DFT results

amorphous In-Zn oxide (In:Zn = 1:3), Zn atom (neighbours O at 1.98, 1.98 and 2.06 Å; H at 1.64 Å; nearest metal Zn at 2.88 Å; 1.64 Å from the defect) at an O vacancy holding two H (charge 0; as two H on metals; the missing O was bonded to 1 In and 3 Zn; nearest metals Zn at 2.1 Å, Zn at 2.1 Å, Zn at 2.3 Å, In at 2.3 Å and Zn at 3.2 Å) by r2SCAN ΔSCF (remark: not checked against measurements; a learned potential made the glass) => Zn 2p core-level shift (CLS) from the mean Zn binding energy in the pristine film 0.35 eV